Relaxed structures from a DFT study of the solute Mg on the (111) surface of Cu (Fm-3m); unreconstructed, with the B step (close-packed, with a triangular microfacet), on the vicinal (332) surface with terraces 11.7 Å wide, one Mg per 7.6 Å of step

They can include metastable forms, forms that only their symmetry keeps from distorting, and reference structures, such as a clean host or a free molecule. Many lattices were held, and may come from another functional.

A slab (80 Cu and 1 Mg atoms), relaxed in PBEsol with the first 39 atoms held:
81
Lattice="7.5721 0 0 0 11.8387 0 0 0 23.9" pbc="T T F"
Cu 1.262 7.534 5.503
Cu 3.786 7.534 5.503
Cu 6.31 7.534 5.503
Cu 0 9.686 5.884
Cu 2.524 9.686 5.884
Cu 5.048 9.686 5.884
Cu 1.262 0 6.264
Cu 3.786 0 6.264
Cu 6.31 0 6.264
Cu 0 2.152 6.645
Cu 2.524 2.152 6.645
Cu 5.048 2.152 6.645
Cu 1.262 4.305 7.025
Cu 3.786 4.305 7.025
Cu 6.31 4.305 7.025
Cu 0 6.457 7.406
Cu 2.524 6.457 7.406
Cu 5.048 6.457 7.406
Cu 1.262 8.61 7.786
Cu 3.786 8.61 7.786
Cu 6.31 8.61 7.786
Cu 0 10.762 8.167
Cu 2.524 10.762 8.167
Cu 5.048 10.762 8.167
Cu 1.262 1.076 8.547
Cu 3.786 1.076 8.547
Cu 6.31 1.076 8.547
Cu 0 3.229 8.928
Cu 2.524 3.229 8.928
Cu 5.048 3.229 8.928
Cu 1.262 5.381 9.308
Cu 3.786 5.381 9.308
Cu 6.31 5.381 9.308
Cu 0 7.534 9.689
Cu 2.524 7.534 9.689
Cu 5.048 7.534 9.689
Cu 1.262 9.686 10.069
Cu 3.786 9.686 10.069
Cu 6.31 9.686 10.069
Cu 0 11.832 10.44
Cu 2.52 11.837 10.432
Cu 5.052 11.837 10.432
Cu 1.262 2.153 10.801
Cu 3.786 2.154 10.801
Cu 6.31 2.153 10.801
Cu 0 4.308 11.181
Cu 2.524 4.309 11.181
Cu 5.048 4.309 11.181
Cu 1.262 6.448 11.572
Cu 6.31 6.448 11.572
Cu 3.786 6.451 11.58
Cu 0 8.599 11.984
Cu 2.522 8.597 11.96
Cu 5.05 8.597 11.96
Cu 1.253 10.745 12.346
Cu 6.319 10.745 12.346
Cu 3.786 10.764 12.309
Cu 0 1.072 12.688
Cu 2.525 1.081 12.683
Cu 5.047 1.081 12.683
Cu 1.262 3.24 13.048
Cu 3.786 3.24 13.049
Cu 6.31 3.24 13.048
Cu 0 5.428 13.489
Cu 2.53 5.418 13.487
Cu 5.042 5.418 13.487
Cu 1.285 7.519 13.851
Cu 3.786 7.548 13.875
Cu 6.287 7.519 13.851
Cu 2.553 9.705 14.206
Cu 5.019 9.705 14.206
Cu 1.284 0.048 14.573
Cu 3.786 0.015 14.574
Cu 6.288 0.048 14.573
Mg 0 9.613 14.749
Cu 0 2.147 14.944
Cu 2.531 2.156 14.943
Cu 5.041 2.156 14.943
Cu 1.262 4.257 15.245
Cu 6.31 4.257 15.245
Cu 3.786 4.265 15.252

A slab (80 Cu and 1 Mg atoms), relaxed in PBEsol with the first 39 atoms held:
81
Lattice="7.5721 0 0 0 11.8387 0 0 0 23.9" pbc="T T F"
Cu 1.262 7.534 5.503
Cu 3.786 7.534 5.503
Cu 6.31 7.534 5.503
Cu 0 9.686 5.884
Cu 2.524 9.686 5.884
Cu 5.048 9.686 5.884
Cu 1.262 0 6.264
Cu 3.786 0 6.264
Cu 6.31 0 6.264
Cu 0 2.152 6.645
Cu 2.524 2.152 6.645
Cu 5.048 2.152 6.645
Cu 1.262 4.305 7.025
Cu 3.786 4.305 7.025
Cu 6.31 4.305 7.025
Cu 0 6.457 7.406
Cu 2.524 6.457 7.406
Cu 5.048 6.457 7.406
Cu 1.262 8.61 7.786
Cu 3.786 8.61 7.786
Cu 6.31 8.61 7.786
Cu 0 10.762 8.167
Cu 2.524 10.762 8.167
Cu 5.048 10.762 8.167
Cu 1.262 1.076 8.547
Cu 3.786 1.076 8.547
Cu 6.31 1.076 8.547
Cu 0 3.229 8.928
Cu 2.524 3.229 8.928
Cu 5.048 3.229 8.928
Cu 1.262 5.381 9.308
Cu 3.786 5.381 9.308
Cu 6.31 5.381 9.308
Cu 0 7.534 9.689
Cu 2.524 7.534 9.689
Cu 5.048 7.534 9.689
Cu 1.262 9.686 10.069
Cu 3.786 9.686 10.069
Cu 6.31 9.686 10.069
Cu 0 0.001 10.433
Cu 2.523 0 10.432
Cu 5.049 0 10.432
Cu 1.263 2.158 10.81
Cu 3.786 2.161 10.808
Cu 6.309 2.158 10.81
Cu 0 4.31 11.194
Cu 2.519 4.322 11.206
Cu 5.053 4.322 11.206
Cu 1.278 6.464 11.58
Cu 3.786 6.457 11.598
Cu 6.294 6.464 11.58
Cu 2.534 8.612 11.946
Cu 5.038 8.612 11.946
Cu 0 8.594 11.955
Cu 1.261 10.753 12.323
Cu 3.786 10.758 12.32
Cu 6.311 10.753 12.323
Cu 0 1.071 12.69
Cu 2.527 1.063 12.687
Cu 5.045 1.063 12.687
Cu 1.28 3.22 13.074
Cu 3.786 3.239 13.059
Cu 6.292 3.22 13.074
Cu 2.553 5.451 13.551
Cu 5.019 5.451 13.551
Mg 0 5.487 13.663
Cu 3.786 7.599 13.879
Cu 1.304 7.667 13.858
Cu 6.268 7.667 13.858
Cu 0 9.731 14.23
Cu 2.536 9.741 14.231
Cu 5.036 9.741 14.231
Cu 1.261 11.833 14.582
Cu 3.786 11.829 14.588
Cu 6.311 11.833 14.582
Cu 0 2.1 14.946
Cu 2.539 2.075 14.949
Cu 5.034 2.075 14.949
Cu 3.786 4.193 15.272
Cu 1.31 4.12 15.356
Cu 6.262 4.12 15.356

A slab (80 Cu and 1 Mg atoms), relaxed in PBEsol with the first 39 atoms held:
81
Lattice="7.5721 0 0 0 11.8387 0 0 0 23.9" pbc="T T F"
Cu 1.262 7.534 5.503
Cu 3.786 7.534 5.503
Cu 6.31 7.534 5.503
Cu 0 9.686 5.884
Cu 2.524 9.686 5.884
Cu 5.048 9.686 5.884
Cu 1.262 0 6.264
Cu 3.786 0 6.264
Cu 6.31 0 6.264
Cu 0 2.152 6.645
Cu 2.524 2.152 6.645
Cu 5.048 2.152 6.645
Cu 1.262 4.305 7.025
Cu 3.786 4.305 7.025
Cu 6.31 4.305 7.025
Cu 0 6.457 7.406
Cu 2.524 6.457 7.406
Cu 5.048 6.457 7.406
Cu 1.262 8.61 7.786
Cu 3.786 8.61 7.786
Cu 6.31 8.61 7.786
Cu 0 10.762 8.167
Cu 2.524 10.762 8.167
Cu 5.048 10.762 8.167
Cu 1.262 1.076 8.547
Cu 3.786 1.076 8.547
Cu 6.31 1.076 8.547
Cu 0 3.229 8.928
Cu 2.524 3.229 8.928
Cu 5.048 3.229 8.928
Cu 1.262 5.381 9.308
Cu 3.786 5.381 9.308
Cu 6.31 5.381 9.308
Cu 0 7.534 9.689
Cu 2.524 7.534 9.689
Cu 5.048 7.534 9.689
Cu 1.262 9.686 10.069
Cu 3.786 9.686 10.069
Cu 6.31 9.686 10.069
Cu 0.001 0 10.438
Cu 2.523 0 10.438
Cu 5.048 11.836 10.435
Cu 1.262 2.158 10.811
Cu 3.787 2.152 10.801
Cu 6.309 2.152 10.801
Cu 0.003 4.314 11.191
Cu 2.521 4.314 11.191
Cu 5.048 4.318 11.179
Cu 1.262 6.451 11.581
Cu 3.786 6.458 11.572
Cu 6.31 6.458 11.572
Cu 0.002 8.592 11.963
Cu 2.522 8.592 11.963
Cu 5.048 8.593 11.964
Cu 3.784 10.75 12.326
Cu 6.312 10.75 12.326
Cu 1.262 10.753 12.327
Cu 0.003 1.079 12.695
Cu 2.521 1.079 12.695
Cu 5.048 1.067 12.691
Cu 3.787 3.236 13.035
Cu 6.309 3.236 13.035
Cu 1.262 3.269 13.091
Cu 2.534 5.438 13.496
Cu 7.562 5.438 13.496
Cu 5.048 5.451 13.478
Cu 1.262 7.548 13.887
Cu 3.784 7.561 13.881
Cu 6.312 7.561 13.881
Cu 0.004 9.694 14.224
Cu 2.52 9.694 14.224
Cu 5.048 9.693 14.225
Cu 1.262 11.835 14.579
Cu 3.785 11.819 14.579
Cu 6.311 11.819 14.579
Cu 2.529 2.126 14.938
Cu 5.048 2.091 14.941
Cu 7.567 2.126 14.938
Cu 3.835 4.219 15.22
Cu 6.261 4.219 15.22
Mg 1.262 4.449 15.6

A slab (81 Cu and 1 Mg atoms), relaxed in PBEsol with the first 39 atoms held:
82
Lattice="7.5721 0 0 0 11.8387 0 0 0 23.9" pbc="T T F"
Cu 1.262 7.534 5.503
Cu 3.786 7.534 5.503
Cu 6.31 7.534 5.503
Cu 0 9.686 5.884
Cu 2.524 9.686 5.884
Cu 5.048 9.686 5.884
Cu 1.262 0 6.264
Cu 3.786 0 6.264
Cu 6.31 0 6.264
Cu 0 2.152 6.645
Cu 2.524 2.152 6.645
Cu 5.048 2.152 6.645
Cu 1.262 4.305 7.025
Cu 3.786 4.305 7.025
Cu 6.31 4.305 7.025
Cu 0 6.457 7.406
Cu 2.524 6.457 7.406
Cu 5.048 6.457 7.406
Cu 1.262 8.61 7.786
Cu 3.786 8.61 7.786
Cu 6.31 8.61 7.786
Cu 0 10.762 8.167
Cu 2.524 10.762 8.167
Cu 5.048 10.762 8.167
Cu 1.262 1.076 8.547
Cu 3.786 1.076 8.547
Cu 6.31 1.076 8.547
Cu 0 3.229 8.928
Cu 2.524 3.229 8.928
Cu 5.048 3.229 8.928
Cu 1.262 5.381 9.308
Cu 3.786 5.381 9.308
Cu 6.31 5.381 9.308
Cu 0 7.534 9.689
Cu 2.524 7.534 9.689
Cu 5.048 7.534 9.689
Cu 1.262 9.686 10.069
Cu 3.786 9.686 10.069
Cu 6.31 9.686 10.069
Cu 0 11.835 10.442
Cu 2.524 11.835 10.441
Cu 5.048 11.835 10.442
Cu 1.262 2.153 10.806
Cu 3.786 2.153 10.806
Cu 6.31 2.158 10.814
Cu 2.524 4.31 11.188
Cu 5.049 4.316 11.193
Cu 7.571 4.316 11.193
Cu 1.26 6.454 11.58
Cu 3.788 6.454 11.58
Cu 6.31 6.452 11.598
Cu 2.524 8.604 11.935
Cu 5.055 8.603 11.952
Cu 7.565 8.603 11.952
Cu 1.266 10.742 12.34
Cu 3.782 10.742 12.34
Cu 6.31 10.752 12.335
Cu 0 1.071 12.696
Cu 2.524 1.067 12.696
Cu 5.048 1.071 12.696
Cu 1.261 3.238 13.053
Cu 3.787 3.238 13.053
Cu 6.31 3.253 13.063
Cu 0.003 5.447 13.534
Cu 2.524 5.424 13.479
Cu 5.045 5.447 13.534
Cu 1.249 7.599 13.836
Cu 3.799 7.599 13.836
Cu 6.31 7.575 13.881
Cu 5.051 9.706 14.245
Cu 7.569 9.706 14.245
Cu 2.524 9.682 14.272
Cu 1.261 11.829 14.589
Cu 3.787 11.829 14.589
Cu 6.31 11.835 14.589
Cu 0 2.123 14.942
Cu 2.524 2.108 14.942
Cu 5.048 2.123 14.942
Cu 1.276 4.223 15.285
Cu 3.772 4.223 15.285
Cu 6.31 4.234 15.27
Mg 2.524 6.56 15.836

A slab (81 Cu and 1 Mg atoms), relaxed in PBEsol with the first 39 atoms held:
82
Lattice="7.5721 0 0 0 11.8387 0 0 0 23.9" pbc="T T F"
Cu 1.262 7.534 5.503
Cu 3.786 7.534 5.503
Cu 6.31 7.534 5.503
Cu 0 9.686 5.884
Cu 2.524 9.686 5.884
Cu 5.048 9.686 5.884
Cu 1.262 0 6.264
Cu 3.786 0 6.264
Cu 6.31 0 6.264
Cu 0 2.152 6.645
Cu 2.524 2.152 6.645
Cu 5.048 2.152 6.645
Cu 1.262 4.305 7.025
Cu 3.786 4.305 7.025
Cu 6.31 4.305 7.025
Cu 0 6.457 7.406
Cu 2.524 6.457 7.406
Cu 5.048 6.457 7.406
Cu 1.262 8.61 7.786
Cu 3.786 8.61 7.786
Cu 6.31 8.61 7.786
Cu 0 10.762 8.167
Cu 2.524 10.762 8.167
Cu 5.048 10.762 8.167
Cu 1.262 1.076 8.547
Cu 3.786 1.076 8.547
Cu 6.31 1.076 8.547
Cu 0 3.229 8.928
Cu 2.524 3.229 8.928
Cu 5.048 3.229 8.928
Cu 1.262 5.381 9.308
Cu 3.786 5.381 9.308
Cu 6.31 5.381 9.308
Cu 0 7.534 9.689
Cu 2.524 7.534 9.689
Cu 5.048 7.534 9.689
Cu 1.262 9.686 10.069
Cu 3.786 9.686 10.069
Cu 6.31 9.686 10.069
Cu 2.528 0.006 10.423
Cu 5.048 0.004 10.437
Cu 7.568 0.006 10.423
Cu 1.262 2.155 10.807
Cu 3.788 2.155 10.813
Cu 6.308 2.155 10.813
Cu -0.001 4.314 11.189
Cu 2.525 4.314 11.189
Cu 5.048 4.315 11.188
Cu 1.262 6.451 11.593
Cu 3.787 6.452 11.587
Cu 6.309 6.452 11.587
Cu 0.004 8.589 11.958
Cu 2.52 8.589 11.958
Cu 5.048 8.596 11.97
Cu 1.262 10.763 12.283
Cu 3.788 10.76 12.32
Cu 6.308 10.76 12.32
Cu 2.528 1.07 12.692
Cu 5.048 1.067 12.715
Cu 7.568 1.07 12.692
Cu 1.262 3.239 13.053
Cu 3.787 3.243 13.056
Cu 6.31 3.243 13.056
Cu 0.002 5.444 13.511
Cu 2.522 5.444 13.511
Cu 5.048 5.44 13.509
Cu 1.262 7.576 13.927
Cu 3.787 7.558 13.885
Cu 6.309 7.558 13.885
Cu 2.55 9.697 14.18
Cu 5.048 9.698 14.236
Cu 7.546 9.697 14.18
Cu 1.262 0.017 14.568
Cu 3.778 11.821 14.621
Cu 6.319 11.821 14.621
Cu 2.526 2.125 14.95
Cu 7.57 2.125 14.95
Cu 5.048 2.121 14.951
Cu 1.262 4.238 15.247
Cu 3.787 4.239 15.249
Cu 6.309 4.239 15.249
Mg 1.262 9.989 16.324

A slab (81 Cu and 1 Mg atoms), relaxed in PBEsol with the first 39 atoms held:
82
Lattice="7.5721 0 0 0 11.8387 0 0 0 23.9" pbc="T T F"
Cu 1.262 7.534 5.503
Cu 3.786 7.534 5.503
Cu 6.31 7.534 5.503
Cu 0 9.686 5.884
Cu 2.524 9.686 5.884
Cu 5.048 9.686 5.884
Cu 1.262 0 6.264
Cu 3.786 0 6.264
Cu 6.31 0 6.264
Cu 0 2.152 6.645
Cu 2.524 2.152 6.645
Cu 5.048 2.152 6.645
Cu 1.262 4.305 7.025
Cu 3.786 4.305 7.025
Cu 6.31 4.305 7.025
Cu 0 6.457 7.406
Cu 2.524 6.457 7.406
Cu 5.048 6.457 7.406
Cu 1.262 8.61 7.786
Cu 3.786 8.61 7.786
Cu 6.31 8.61 7.786
Cu 0 10.762 8.167
Cu 2.524 10.762 8.167
Cu 5.048 10.762 8.167
Cu 1.262 1.076 8.547
Cu 3.786 1.076 8.547
Cu 6.31 1.076 8.547
Cu 0 3.229 8.928
Cu 2.524 3.229 8.928
Cu 5.048 3.229 8.928
Cu 1.262 5.381 9.308
Cu 3.786 5.381 9.308
Cu 6.31 5.381 9.308
Cu 0 7.534 9.689
Cu 2.524 7.534 9.689
Cu 5.048 7.534 9.689
Cu 1.262 9.686 10.069
Cu 3.786 9.686 10.069
Cu 6.31 9.686 10.069
Cu 0 0.003 10.423
Cu 2.527 11.837 10.437
Cu 5.045 11.837 10.437
Cu 1.264 2.156 10.806
Cu 3.786 2.157 10.807
Cu 6.308 2.156 10.806
Cu 0 4.312 11.192
Cu 2.524 4.315 11.191
Cu 5.048 4.315 11.191
Cu 1.263 6.451 11.586
Cu 3.786 6.455 11.586
Cu 6.309 6.451 11.586
Cu 0 8.591 11.954
Cu 2.522 8.599 11.973
Cu 5.05 8.599 11.973
Cu 1.263 10.758 12.309
Cu 6.309 10.758 12.309
Cu 3.786 10.748 12.351
Cu 0 1.074 12.679
Cu 2.529 1.075 12.692
Cu 5.043 1.075 12.692
Cu 1.26 3.234 13.06
Cu 3.786 3.245 13.056
Cu 6.312 3.234 13.06
Cu 0 5.436 13.507
Cu 2.523 5.44 13.508
Cu 5.049 5.44 13.508
Cu 1.261 7.559 13.886
Cu 3.786 7.568 13.88
Cu 6.311 7.559 13.886
Cu 0 9.683 14.187
Cu 2.514 9.699 14.262
Cu 5.058 9.699 14.262
Cu 1.283 0.011 14.562
Cu 6.289 0.011 14.562
Cu 3.786 11.833 14.611
Cu 0 2.102 14.983
Cu 2.526 2.125 14.955
Cu 5.046 2.125 14.955
Cu 1.26 4.234 15.249
Cu 6.312 4.234 15.249
Cu 3.786 4.242 15.25
Mg 0 10.775 16.472
